Calculated properties

When NbPF in Cmmm, orthorhombic (under uniaxial strain of -3.6% in the [010] direction, other dimensions fixed) is calculated with GGA-PBEsol (remark: doubtful), the strain energy is 27.74 meV atom⁻¹.
We ran GGA-PBE on PbSnSTe in Pmm2, orthorhombic (biaxially strained by -1% in the (001) plane) and found that its strain energy is 1.630 meV atom⁻¹ and its mean in-plane stress (negative in compression) is -0.838 GPa.
We ran MACE-MPA-0 (machine-learned potential) on RuPd2NiSi4 in Pm, monoclinic (uniaxial strain ∥ [100]: +2.4%) and found that its strain energy is 4.637 meV atom⁻¹ and its σ (uniaxial, tension positive) is 4.365 GPa.
When kappa-Al2O3 ((001) plane strained biaxially by +2%, remaining dimensions unchanged) is calculated with PET-OMat-S+D3(BJ) (machine-learned potential), the strain energy is 11.63 meV atom⁻¹ and the mean in-plane stress (negative in compression) is 9.804 GPa.
We ran GFN1-xTB (tight binding) on R8 Ge (biaxially strained by +2.4% in the (0001) plane) and found that its strain energy is 9.285 meV atom⁻¹ and its mean in-plane stress (negative in compression) is 2.653 GPa.
We ran r²SCAN on zinc-blende AlAs (biaxially strained by -4.5% in the (001) plane) and found that its strain energy is 38.15 meV atom⁻¹ and its mean in-plane stress (negative in compression) is -6.232 GPa.
When Li4TiCO6 in C2, monoclinic (biaxially strained by -3% in the (001) plane) is calculated with MACE-MPA-0 (machine-learned potential), the strain energy is 7.524 meV atom⁻¹ and the mean in-plane stress (negative in compression) is -3.938 GPa.
When CoPdNi2 in Pmm2, orthorhombic ((010) plane strained biaxially by +2.4%, remaining dimensions unchanged) is calculated with EAM (force field), the strain energy is 14.69 meV atom⁻¹ and the mean in-plane stress (negative in compression) is 7.525 GPa.
When SnSSe in C2/m, monoclinic (uniaxial strain ∥ [010]: -1.5%) is calculated with PET-OMat-S+D3(BJ) (machine-learned potential), the strain energy is 1.653 meV atom⁻¹ and the σ (uniaxial, tension positive) is -1.500 GPa.
When Al3P2As in P3m1, trigonal (biaxially strained by -3.6% in the (0001) plane) is calculated with GGA-PBEsol, the strain energy is 32.45 meV atom⁻¹ and the mean in-plane stress (negative in compression) is -7.028 GPa.
We ran MACE-MPA-0 (machine-learned potential) on NaCl-type CsBr (biaxially strained by -4.5% in the (001) plane) and found that its strain energy is 20.54 meV atom⁻¹ and its mean in-plane stress (negative in compression) is -1.740 GPa.
When Zn4InScO7 in P63/mmc, hexagonal (biaxially strained by +1% in the (0001) plane) is calculated with CHGNet 0.3.0 (machine-learned potential), the strain energy is 2.039 meV atom⁻¹ and the mean in-plane stress (negative in compression) is 2.410 GPa.